Task: estimate the HSE06 result for the Li_Ga–V_N pair in hexagonal GaN (charge 0, spin 1/2, about Cs symmetry, nucleus: Ga with 4 N at 1.93 to 1.98 Å, 3.09 Å from the atom with the most spin, mean of 2 alike) (remark: this charge is never the stable one).
Answer: quadrupole coupling eQVzz/h of ⁶⁹Ga 10.6 MHz, field-gradient asymmetry η 0.57, net spin on the atom (in its Voronoi cell) 0.005 electrons, net s spin on the atom (in its PAW sphere) 0.002 electrons, net p spin on the atom (in its PAW sphere) 0.003 electrons and net d spin on the atom (in its PAW sphere) 0.001 electrons

Task: estimate the r2SCAN on HSE06 geometries result for the point defect Cd_Ga in beta-Ga2O3 (charge 0, spin 1/2, on the Ga site with 6 O at a mean 2.00 Å, about C1 symmetry, nucleus: Ga with 6 O at 1.94 to 2.03 Å, 2.02 Å from the atom with the most spin).
Answer: quadrupole coupling eQVzz/h of ⁶⁹Ga 8.76 MHz and net spin on the atom (in its Voronoi cell) -0.004 electrons